FeIn3Ti2O10 in P21; r²SCAN+U; bulk over shear modulus 2.12; longitudinal sound speed 7.29 km/s; transverse sound speed 3.93 km/s; mean sound speed 4.39 km/s; Debye temperature 580 K; minimum lattice thermal conductivity 1.7 W/(m K)
TiTaP in Pnma; DFT (r2SCAN); elastic constant (C44) 123 GPa; elastic constant (C55) 85.5 GPa; elastic constant (C66) 137 GPa
La2IrZn7 in P-4m2; DFT (r2SCAN); plasma frequency 4.05 eV; rms Fermi velocity 4.85 ×10⁵ m/s; resistivity times mean free path 15.5 ×10⁻¹⁶ Ω m²; lowest plasma frequency 2.54 eV; highest plasma frequency 4.62 eV; resistivity times mean free path along best axis 12.2 ×10⁻¹⁶ Ω m²
CuAuSn2Se4 in Fmm2; r²SCAN+rVV10; interband ε2 (0.5 eV) 66; interband ε2 (0.75 eV) 26; interband ε2 (1 eV) 10; interband ε2 (1.25 eV) 4.5; interband ε2 (1.5 eV) 3.7; interband ε2 (2 eV) 5.3
LaSc4 in I4/m; DFT (r2SCAN); net magnetic moment 0.00 μB/atom
ordered Rb0.5Na0.5I in R-3m; r²SCAN+rVV10; mean Bader charge (Rb) 0.81 e; mean Bader charge (Na) 0.87 e; mean Bader charge (I) -0.84 e
NpTaO5 in C2/c; DFT (r2SCAN); theoretical band gap 1.33 eV
Ca2Pt3AgZn4 in P-4m2; DFT (r2SCAN); electrons per atom (filled shells, Pt 5d) 9.4; band centre from the Fermi level (filled shells, Pt 5d) -3.19 eV; electrons per atom (filled shells, Ag 4d) 9.8; band centre from the Fermi level (filled shells, Ag 4d) -5.32 eV; electrons per atom (filled shells, Zn 3d) 10; band centre from the Fermi level (filled shells, Zn 3d) -7.41 eV
K2TlCuCl6 in I4/m; r²SCAN+rVV10; nearest neighbours (Cu–Cl) 2.38 Å; nearest neighbours (Tl–Cl) 2.66 Å; nearest neighbours (K–Cl) 3.23 Å
Ba6AsN2Br3 in C2/m; r²SCAN+rVV10; quadrupole coupling size (N) 0.227 MHz; highest NQR line (N) 0.176 MHz
Ni12ZnAs3 in P4/mmm; DFT (r2SCAN); volume 11.1 Å³/atom
La3AuO6 in P2/m; DFT (r2SCAN); theoretical least direct gap slope with log volume -3.29 eV; hydrostatic bulk modulus 116 GPa